First-principles data

With HSE, we obtain for ilmenite-type zinc metatitanate (+2% (0001) biaxial strain) a strain perpendicular to the (0001) plane of -1.521 %.
With r²SCAN, we obtain for BaLa2Ir in R-3m, no. 166 (+1% (0001) biaxial strain) a strain perpendicular to the (0001) plane of -0.642 %.
Calculations on Nb2ZrSeTe5 in P3m1 (+2.4% biaxial strain in the (0001) plane) with r2SCAN+D3(BJ) yield a strain perpendicular to the (0001) plane of -1.595 %.
Calculations on Ti2ZnN MAX phase (+1% (0001) biaxial strain) with r²SCAN yield a strain perpendicular to the (0001) plane of -0.553 %.
Calculations on ZrTiSe2H2Br2 in R3m (-1.5% biaxial strain in the (0001) plane) with HSE06+D3 yield a strain perpendicular to the (0001) plane of 0.494 %.
Calculations on PrNi5 in P6/mmm (+1.6% biaxial strain in the (0001) plane) with GGA-PBEsol yield a strain perpendicular to the (0001) plane of -0.878 %.
Calculations on Ga4Al4TeSe7 in P3m1, no. 156 (-0.75% (0001) biaxial strain) with r2SCAN+D3(BJ) yield a strain perpendicular to the (0001) plane of 0.404 %.
With HSE, we obtain for CdZn5Se4Te2 in P31m, no. 157 (-0.8% (0001) biaxial strain) a strain perpendicular to the (0001) plane of 0.497 %.